ωB97M-V//r²SCAN+rVV10 predicts that the reaction Ru(tmm)(CO)3 → Ru(tmm)(CO)2* + CO (Ru(tmm)(CO)3 = tricarbonyl(trimethylenemethane)ruthenium) at a full inhibitor layer of (dimethylamino)trimethylsilane (bound by SiMe3(NMe2) + H* → SiC3H9* + C2H7N; 2.8 per nm²) on amorphous SiO2 with 4.1 OH per nm² (1.45 nm² cell) (remark: not checked against measurements; from a constrained structure, not a true saddle; one patch of a glass that a learned potential made; the slab has a lower form) has a transition-state energy relative to the separated reactants of 2.32 eV, a transition-state energy relative to the adsorbed state of 2.91 eV and a ΔE‡ shift of the TS level by the inhibitor (inhibited − uninhibited, best site on each) of 1.48 eV.
r²SCAN+rVV10 predicts that the reaction [CHO2]* + HfCp(NMe2)3 → NMe2* + [CHO2]Hf(C5H5)(NMe2)2* (HfCp(NMe2)3 = (cyclopentadienyl)tris(dimethylamido)hafnium) at a full inhibitor layer of HCOOH (bound by HCOOH → CHO2* + ½ H2; 7.6 per nm²) on bare Ru(0001) (1.57 nm² cell) (remark: not checked against measurements; a surface atom is drawn up, over an unknown barrier; from a constrained structure, not a true saddle) has a transition-state energy relative to the separated reactants of 3.32 eV and a transition-state energy relative to the adsorbed state of 4.44 eV.
r²SCAN+rVV10 predicts that the reaction [CH3S]* + Mo(CO)6 → [CH3S]Mo(CO)5* + CO at a full inhibitor layer of methanethiol (bound by MeSH + OH* → CH3S* + H2O; 4.5 per nm²) on amorphous Al2O3 with 7.2 OH per nm² (1.11 nm² cell) (remark: not checked against measurements; one patch of a glass that a learned potential made; the slab has a lower form) has a transition-state energy relative to the separated reactants of 0.61 eV, a transition-state energy relative to the adsorbed state of 1.29 eV, an adsorbed-product state energy with respect to the isolated reactants of 0.29 eV and an energy of the separated products relative to the separated reactants of 0.29 eV.
rev-vdW-DF2//r²SCAN+rVV10 predicts that the reaction N-H* + HfI4 → N-HfI3* + HI at a full inhibitor layer of butanal (bound by butanal → C4H8O*; 0.9 per nm²) on amorphous Si3N4 with 4.3 NH2 and 4.3 NH per 100 Å² of surface (1.16 nm² cell) (remark: not checked against measurements; its edge-sharing tetrahedra may be unusually reactive; one patch of a glass that a learned potential made; the slab has a lower form) has a transition-state energy relative to the separated reactants of -1.03 eV, a transition-state energy relative to the adsorbed state of 0.46 eV and a ΔE‡ shift of the TS level by the inhibitor (inhibited − uninhibited, best site on each) of 0.08 eV.